First-principles data

With PBEsol on HSE06 geometries, we obtain for a defect pair of a substitutional Cd impurity at the Ga site and the P vacancy (Cd<sub>Ga</sub>–V<sub>P</sub>) in gallium phosphide (GaP) (charge +1, spin 1/2, about Cs symmetry, nucleus: Ga with 4 P at 2.36 to 2.39 Å, 3.68 Å from the atom with the most spin, mean of 2 alike, the lower in isotropic coupling's size of 2 such) (remark: this charge is never the stable one; the isotropic part lacks core polarization) an isotropic ⁶⁹Ga hyperfine coupling a of 13.9 MHz and an axial ⁶⁹Ga hyperfine coupling b (A∥ = a + 2b) of 1.93 MHz. With DD-PBE0 on HSE06 geometries, we obtain for a defect pair of a substitutional F impurity at the O site and a substitutional Sc impurity at the Mg site (F<sub>O</sub>–Sc<sub>Mg</sub>) in magnesium oxide (MgO) (charge 0, spin 1, about Cs symmetry, nucleus: Sc with 5 O at 2.19 to 2.26 Å and 1 F at 2.34 Å, part of the defect and with the most spin) (remark: the ground state is unsure) a net spin on the atom (in its Voronoi cell) of 0.949 electrons. With HSE, we obtain for a defect pair of a substitutional C impurity at the O site and the O vacancy (C<sub>O</sub>–V<sub>O</sub>) in ferroelectric orthorhombic hafnium oxide (charge +3, spin 1/2, on the O site with 3 Hf at a mean 2.10 Å and the O site with 4 Hf at a mean 2.18 Å, about C1 symmetry, nucleus: Hf with 5 O at 2.05 to 2.13 Å and 1 C at 2.20 Å, 2.2 Å from the atom with the most spin) (remark: the electron may be partly the host's own; the isotropic part lacks core polarization) a principal ¹⁷⁷Hf hyperfine value (smallest in size) of 45.3 MHz, a principal ¹⁷⁷Hf hyperfine value (middle in size) of 47.5 MHz and a principal ¹⁷⁷Hf hyperfine value (largest in size) of 67.3 MHz. With LAK on r2SCAN geometries, we obtain for the F-43m phase of GaSb with Te-for-Sb substitution at 6.25% of the Sb positions (doping level 1.1×10²¹ cm⁻³) (without spin-orbit coupling, r2SCAN+rVV10 cell size and shape kept as before doping, periodically spaced neutral dopants) (remark: not checked against measurements; the sampled k-points may miss some valleys) a Fermi level above the conduction band edge of 0.604 eV. Calculations on a Zn atom (bonded to 5 O; 3.49 Å from the defect) at an O vacancy (charge 0; the missing O was bonded to 3 In and 1 Zn; nearest metals In at 1.9 Å, Zn at 1.9 Å, In at 2.1 Å, In at 3.2 Å and Zn at 3.5 Å) in a-InGaZnO (In:Ga:Zn = 3:2:1) with HSE06 on r2SCAN geometries (remark: such values missed their lab check; a learned potential made the glass; it may ionize in a larger cell) yield a quadrupole coupling C_Q of ⁶⁷Zn of 15.6 MHz. With r2SCAN+rVV10, we obtain for brittle cleavage parallel to the (0001) crystallographic plane of gallium selenide (GaSe) [P6<sub>3</sub>/mmc] (β-GaS prototype, separated between planes 3.31 Å apart, Se outermost on each cleaved face) a rigid separation energy (at a rigid opening of 0.15 Å) of 0.003 J/m², a rigid separation energy (at a rigid opening of 0.3 Å) of 0.013 J/m², a rigid separation energy (at a rigid opening of 0.45 Å) of 0.028 J/m², a rigid separation energy (at a rigid opening of 0.6 Å) of 0.044 J/m², a rigid separation energy (at a rigid opening of 0.8 Å) of 0.066 J/m² and a rigid separation energy (at a rigid opening of 1.05 Å) of 0.093 J/m². Calculations on an O atom (bonded to 1 In, 1 Ga and 1 Zn; to 1 In, 1 Ga and 2 Zn without the defect; 1.73 Å from the defect) at an O vacancy (charge 0; the missing O was bonded to 1 In and 2 Zn; nearest metals Zn at 1.9 Å, Zn at 2.0 Å, Ga at 2.7 Å, In at 2.7 Å and Zn at 3.5 Å) in a-InGaZnO (In:Ga:Zn = 1:1:2) with r²SCAN (remark: not checked against measurements; a learned potential made the glass; with the core hole its sign may differ) yield an initial-state O 1s binding-energy shift (relative to its element's mean in the defect-free film) of 0.02 eV and an initial-state O 1s binding-energy shift (relative to the same atom without the defect) of 0.50 eV. With r2SCAN+rVV10, we obtain for the band of the antisymmetric Hf-Cl stretch of Cl bonded to Hf (mixed with the symmetric Hf-N stretch of NH2 bonded to Hf and Si; one mode per cell) at the reacting site after the step N-H* + HfCl4 → N-HfCl3* + HCl on α-cristobalite SiO2(101) with 4.9 NH2 per nm² (1.6 nm² cell) (remark: not checked against measurements; one of several forms of this termination; the product may have lower forms; less sure, as it couples to atoms that were held) an infrared intensity (per cell, field normal to the surface) of 17 km/mol.